First-principles data

amorphous Ga-Zn oxide (Ga:Zn = 5:1), O atom (bonded to 3 Ga; 3.33 Å from the defect) at interstitial H (charge -1; as H on metal; nearest metals Zn at 1.6 Å, Ga at 1.7 Å, Ga at 3.0 Å, Ga at 3.1 Å and Ga at 3.6 Å) by HSE06 on r2SCAN geometries (remark: such values missed their lab check; a learned potential made the glass; usually not the lowest form at this charge) → quadrupole coupling C_Q of ¹⁷O 6.54 MHz
α-quartz SiO₂(0001) with 9.7 geminal SiOH/nm², band of the rock of CH3 bonded to Si (the highest in wavenumber of 3 such; 3 modes per cell) at the reacting site after the step O-H* + SiMe3(NMe2) → O-SiMe3* + HNMe2, cell area 1.4 nm² by rev-vdW-DF2 (remark: not checked against measurements; the product may have lower forms) → infrared intensity (per cell, field normal to the surface) 97 km/mol
cubic C (Fd3̄m), Mo_C, charge +1, spin 1/2, about C2v symmetry, nucleus: C with 4 C at 1.50 to 1.56 Å, 2.63 Å from the atom with the most spin, mean of 4 alike by PBEsol on HSE06 geometries → isotropic ¹³C hyperfine coupling a 28.1 MHz, axial ¹³C hyperfine coupling b (A∥ = a + 2b) 2.24 MHz, net spin on the atom (in its Voronoi cell) 0.017 electrons
short-circuited capacitor of tetragonal P4mm PbZr₀.₅Ti₀.₅O₃(001) with Ir-terminated IrAl(001) electrodes, 16 cation planes thick, ending in (Zr,Ti)O2 below and PbO above, ordered alloy, CsCl-type IrAl strained to fit the film, abrupt single-domain model by r2SCAN+rVV10 (remark: not checked against measurements; the electrode is strained by up to 5.7%; an energy is sensitive to the k-mesh) → energy difference between the polarities (polarized up minus down) -0.68 J/m²
HfO₂, recoil event initiated on the hafnium sublattice, baddeleyite-type monoclinic phase, a < b < c, β = 99°, 7 O neighbours, 192 atoms at 0 K, PKA launched ≈3° from [001], at 31° to the closest bond vector, impact parameter 1.1 Å to the O atom 1.8 Å along the path, one run with a 39.1 eV PKA by r2SCAN molecular dynamics → distance of the struck atom from its site (at 8.18 fs) 0.52 Å, distance of the struck atom from its site (at 13.46 fs) 0.84 Å, distance of the struck atom from its site (at 18.91 fs) 1.13 Å, distance of the struck atom from its site (at 27.51 fs) 1.56 Å, distance of the struck atom from its site (at 40.96 fs) 2.16 Å, distance of the struck atom from its site (at 61.93 fs) 2.97 Å
amorphous In-Zn oxide (In:Zn = 1:2), O atom (bonded to 2 In and 2 Zn; 2.89 Å from the defect) at an O vacancy (charge +2; the missing O was bonded to 4 Zn; nearest metals Zn at 2.0 Å, Zn at 2.1 Å, Zn at 2.3 Å, Zn at 2.5 Å and Zn at 3.5 Å) by r2SCAN (remark: such values missed their lab check; a learned potential made the glass; includes a lasting rearrangement of the glass) → quadrupole coupling C_Q of ¹⁷O -2.11 MHz, field-gradient asymmetry η 0.64
GaN, Al_Ga-F_N associate, charge +1, spin 1/2, about Cs symmetry, nucleus: Ga with 3 N at 1.89 to 1.91 Å, 3.4 Å from the atom with the most spin, mean of 2 alike by DD-PBE0 on HSE06 geometries (remark: this charge is never the stable one; the isotropic part lacks core polarization) → isotropic ⁶⁹Ga hyperfine coupling a 113 MHz, axial ⁶⁹Ga hyperfine coupling b (A∥ = a + 2b) 14.4 MHz
the reaction TiF4* + SiCl3* → TiF3* + SiCl3F* on Si/Ti-terminated C54-TiSi2(131) (axes a < b < c) by r2SCAN+rVV10//rev-vdW-DF2 (remark: the same calculation in rev-vdW-DF2 missed its lab check; further bonds break past the saddle) → activation barrier from the separately adsorbed reactants 1.35 eV